Computed values

Crystal & Symmetry & System & Theory & Remark & Result \\
\hline
tetragonal Ba2Ga3Al4Ge & P-4m2 & - & DFT-HSE06 & - & lowest optical phonon at the zone centre (negative if imaginary) 55.21 cm⁻¹ \\
tetragonal Gd3AlO & P-4m2 & pressure: 1.5 GPa & r²SCAN+SOC & - & density of states within about 0.4 eV of the Fermi level 0.505 states/eV per atom; largest spin moment on one atom 6.908 μB; largest orbital moment on one atom, in size 0.015 μB \\
NpPd2Si2 & I4/mmm & - & DFT-PBEsol & - & net moment 0.0 μB/atom \\
rhombohedral Ta4ZrTe10 & R3m & - & DFT-r2SCAN & - & density of states within about 0.4 eV of the Fermi level 0.633 states/eV per atom \\
monoclinic Hg5S3Se2 & Cm & with the lattice vectors of Cd5S3Se2 & DFT (LDA) & - & calculated band gap 0.0 eV \\
trigonal SnGePb4 & P-3m1 & pressure: 3 GPa & LAK & - & density of states within about 0.4 eV of the Fermi level 0.210 states/eV per atom \\
tetragonal VZrCN & P4mm & with the lattice vectors of TiZrCN & DFT-PBEsol & doubtful: two programs disagree under PBEsol & reflectance at 589 nm 40.46 %; extinction coefficient at 589 nm 2.069 \\
Ca4Ag3Ge & R-3m & +1.6% uniaxial strain along [11-20] & DFT-PBEsol & - & density of states within about 0.2 eV of the Fermi level 0.429 states/eV per atom; energy relative to the unstrained cell 1.173 meV/atom; uniaxial stress, positive in tension 1.065 GPa \\
La2AgSb2O & C2/m & - & DFT-PBEsol & - & energy of formation -1.6 eV/atom \\
orthorhombic Ta4Ga3Al & Pmm2 & +1.5% uniaxial deformation along [001], cell otherwise fixed & DFT-HSE06 & - & calculated band gap 0.0 eV \\
tetragonal TaIr & P4/nmm & - & RPA@r²SCAN & - & energy of formation -0.4 eV/atom \\
Sc3As2Se & P-3m1 & - & SCAN & - & reflectance at 589 nm 32.64 %; refractive index at 589 nm 3.073; extinction coefficient at 589 nm 1.288; refractive index at 193 nm 1.850; extinction coefficient at 193 nm 1.783 \\
trigonal TaMoSi2C4 & P3m1 & - & DFT-HSE06 & - & density of states within about 0.2 eV of the Fermi level 0.299 states/eV per atom \\
La2Cu2PbSn & P-6m2 & +1.6% biaxial strain in the (0001) plane & DFT-PBEsol & - & density of states within about 0.2 eV of the Fermi level 0.316 states/eV per atom; energy relative to the unstrained cell 5.364 meV/atom; mean in-plane stress, positive in tension 2.117 GPa \\
orthorhombic WMo3O8 & Immm & - & PBEsol+DMFT & - & calculated band gap 0.0 eV \\
monoclinic Hg3Cu7 & C2/m & - & DFT-r2SCAN & - & energy of formation 0.2 eV/atom \\